DFT results

A barium dopant on a silicon site (Ba_Si) in Si2ON2 (Cmc21, No. 36) was studied in r²SCAN (remark: this charge state isn't settled), where its closest barium–oxygen distance, charge state +3 equals 2.34 Å, its displacement of Ba from the lattice site in charge state +3 equals 2.34 Å, its closest barium–oxygen distance, charge state +2 equals 2.33 Å, its displacement of Ba from the lattice site in charge state +2 equals 2.21 Å, its closest barium–oxygen distance, charge state +1 equals 2.32 Å and its displacement of Ba from the lattice site in charge state +1 equals 2.41 Å.